At the PBEsol level, Ta3W in P4/mmm (remark: doubtful) shows a mixing energy relative to W and Ta in the Im-3m structure of -42.60 meV atom⁻¹.